PBE0 gives the C_{O}-C_{O} complex in corundum (aluminium oxide) (remark: C_O–C_O(+6) may not be converged; a level of C_O–C_O may be missing) an E_bind (positive means attraction) for (C_{O}-C_{O})^{6+} from C_{O}^{3+} + C_{O}^{3+} of 0.21 eV.
DFT (r2SCAN) gives the hexagonal La5Si3O13 (0001) surface (space group P6_3/m) (outermost layer La, subsurface 3 O, from the bulk band edges) an E_vac − E_VBM of 2.16 eV.
DFT (r2SCAN) predicts that the orthorhombic InV2O5 (100) surface (space group Cmcm) (outermost layer InV2O5, subsurface InV2O5) has an outward displacement of the outermost In atoms relative to the slab centre of -0.04 angstrom and an outward displacement of the outermost V atoms relative to the slab centre of -0.05 angstrom.
DFT (r2SCAN) gives the (100) surface of Y6Ru2In (space group Immm) (ending in Y over Y and Y2Ru2In) an outward displacement of the outermost Y atoms relative to the slab centre of -0.33 angstrom.
r2SCAN+rVV10 predicts that monoclinic CdNpO2(TeO3)2 (space group C2/m) has a bulk interlayer spacing of 6.04 angstrom and a closest interlayer contact distance of 2.79 angstrom.
r2SCAN with HSE06 band edges predicts that O vacancy in Ag2ScInO4 (space group P-3m1) (site 2d at 1/3 2/3 0.08, in equilibrium with the phases into which the crystal would decompose) (remark: further charges may be stable) has an E_form (E_F at midgap) of 3.57 eV.
r2SCAN with HSE06 band edges gives Al_{Mg} in tetragonal magnesium orthotitanate (4a position with (x, y, z) = (0, 0.25, 0)) (remark: further charges may be stable) a no-phonon line energy for hole trapping by the defect in charge state 0 of 4.01 eV, a relaxation energy E_rel (hole capture, initial charge 0) of 0.99 eV, an average phonon energy ⟨ħω⟩ for hole trapping at a defect of charge 0 of 75 meV, a S (Huang–Rhys, lower bound) for h⁺ capture at q = 0 of 13.2, a crossing-point barrier for nonradiative multiphonon hole capture by the center in charge state 0 of 2.30 eV and a PL peak position for radiative hole capture by the 0 charge state of 3.02 eV.
DFT (r2SCAN) gives the orthorhombic Tm3Os (001) surface (space group Pnma) (outermost layer 2 Tm, subsurface Tm) an outward displacement of the outermost Tm atoms relative to the slab centre of -0.01 angstrom.